Calculated properties

formula	symmetry	functional	energy above the convex hull [meV/atom]	cohesive energy per atom [eV per atom]	crystal density [g/cm3]	formation enthalpy with spin-orbit coupling [eV per atom]	lab value
tetragonal AgGaSnSe4	I-4, no. 82	r²SCAN+rVV10	10	3.40	5.49	-0.472	AgGaSnSe4 (tetragonal): density 5.419 g/cm³ (calculated from X-ray cell)